Calculated properties

* Tl2NiGeO5 (space group #1): r2SCAN+U enthalpy of formation -1.25 eV atom⁻¹
* MoSe (space group P21/m): r2SCAN+rVV10 V/N 19.3 Å³ per atom
* La2ZnNiS5 (space group #46): r2SCAN+rVV10 enthalpy of formation -1.66 eV atom⁻¹
* Lu3Be2Si3 (space group #63): DFT-r2SCAN net spin moment 0.11 μB per atom
* TiVPd2Si2 (space group P21/m): DFT-r2SCAN crystallographic density Dx 7.05 g/cm³, formation energy with respect to competing phases 42 meV atom⁻¹, atomization energy per atom 5.20 eV atom⁻¹, N(EF) 0.33 per eV per atom
* RuIrSe4 (space group #10): r2SCAN+rVV10 crystallographic density Dx 8.98 g/cm³, formation energy with respect to competing phases 76 meV atom⁻¹, atomization energy per atom 4.59 eV atom⁻¹, N(EF) 0.65 per eV per atom
* GeMoO4 (space group #12): DFT-r2SCAN compression modulus 257 GPa
* Al2TiS4 (space group #157): r2SCAN+rVV10 maximum atomic magnetic moment μ_max 0.73 μB, μ_0M_s 0.00 T, magnetic energy difference ΔE = E_other − EFM (lowest-energy other order) -9 meV per magnetic atom